{"compound": "Sc5Zn4Al", "space_group": "P4/mmm", "system": "(101) surface, 6.5 Å film", "method": "HSE", "work function [eV]": 3.55}
{"compound": "In5NP3Sb", "space_group": "Cm", "method": "PET-OMAD-S (machine-learned potential)", "volume [Å³ per atom]": 24.8}
{"compound": "TaW4Mo", "space_group": "#11", "method": "HSE12", "density of states within about 0.4 eV of the Fermi level [states/eV per atom]": 0.286}
{"compound": "YScIn2N4", "space_group": "I-4m2", "system": "(100) surface, 7.1 Å film", "method": "vdW-DF3-opt1", "electron affinity [eV]": 3.46}
{"compound": "RuB", "space_group": "#71", "system": "(100) face, 4.3 Å slab", "method": "r²SCAN", "surface energy [J/m²]": 2.73}
{"compound": "PdTeSe", "space_group": "P21/m", "system": "(010) surface, 9.8 Å film", "method": "HSE12s", "theoretical band gap [eV]": 0.00}
{"compound": "Sr4In2Au6SnGe7", "space_group": "I-42m", "method": "HSE", "theoretical band gap [eV]": 0.00}
{"compound": "TaNb14Mo", "space_group": "#123", "method": "vdW-DF3-opt1", "density of states within about 0.4 eV of the Fermi level [states/eV per atom]": 1.375}